Calculated properties

PBE run on intermetallic Co9Ag [Amm2, no. 38] finished: density of states within about 0.2 eV of the Fermi level = 0.805 states/eV per atom, spin polarisation near the Fermi level = -60.95 %, largest spin moment on one atom = 1.760 μB
vdW-DF-C09 run on ScGa3B2N6 [P3m1, no. 156] (remark: doubtful: it includes the strain energy of another functional's geometry) finished: energy of formation = -0.37 eV/atom
PET-OMAD-S (machine-learned potential) run on BAl5P6 [Cm] finished: shear modulus (Hill average) = 46.67 GPa, Young's modulus (Hill average) = 119.2 GPa, Poisson's ratio (Hill average) = 0.277, Vickers hardness (empirical estimate) = 7.047 GPa, longitudinal speed of sound in a polycrystal = 7.878 km/s, transverse speed of sound in a polycrystal = 4.376 km/s
PBE+D3(BJ) run on ZrSn3Se6Te2 [Pm, no. 6] finished: density of states within about 0.4 eV of the Fermi level = 0.303 states/eV per atom
PET-OMat-S+D3(BJ) (machine-learned potential) run on hexagonal lithium iodate, ε_[0001] = +2%, uniaxial finished: energy relative to the unstrained cell = 0.830 meV/atom, uniaxial stress, positive in tension = 1.048 GPa
HSE06@PBE run on indium aluminum oxide (In3AlO6) [R3, no. 146] finished: calculated smallest direct gap = 3.423 eV
PET-OMAD-S (machine-learned potential) run on Mg5S3Se2 [I-4m2, no. 119] finished: elastic constant C44 = 21.38 GPa, Poisson's ratio (Hill average) = 0.368, longitudinal speed of sound in a polycrystal = 5.239 km/s, transverse speed of sound in a polycrystal = 2.395 km/s, elastic Debye temperature = 278.9 K
PBEsol run on RuTiZrSr3O9 [P3m1, no. 156], ε_[0001] = -1.6%, uniaxial finished: net moment = 0.13 μB/atom
LDA run on GeSiO4 [C2, no. 5], biaxially strained by +2.4% in the (001) plane finished: mean electron mass = 1.06 m_e
AM05 run on Zn3Cs2N2Te [P6/mmm, no. 191] finished: hole mass (harmonic mean over directions) = 0.590 m_e
PBEsol run on SnZnMgGeO6 [R3, no. 146] finished: calculated band gap = 2.31 eV
PBEsol run on Pd4GeHf [P-6m2, no. 187] finished: volume = 15.7 Å³/atom